Computed values

Formula, Symmetry, Case, Method, Result
ZrSiO4, I41/amd, interstitial Mn, DD-RSH-CAM, "d_min(Mn–O), q = +4 1.84 Å; d_min(Mn–O), q = +3 1.83 Å; d_min(Mn–O), q = +2 1.96 Å; d_min(Mn–O), q = +1 2.00 Å; d_min(Mn–O), q = 0 2.01 Å; d_min(Mn–O), q = -1 2.03 Å"
normal spinel magnesium aluminium oxide, -, Mnᵢ center, DFT-HSE06, "d_min(Mn–O), q = +4 1.89 Å; d_min(Mn–O), q = +3 1.89 Å; d_min(Mn–O), q = +2 1.89 Å; d_min(Mn–O), q = +1 1.91 Å; d_min(Mn–O), q = 0 1.78 Å"
Aurivillius-phase SrBi2Ta2O9, Cmc21, interstitial Mn, DFT-r2SCAN, "d_min(Mn–O), q = +1 1.98 Å"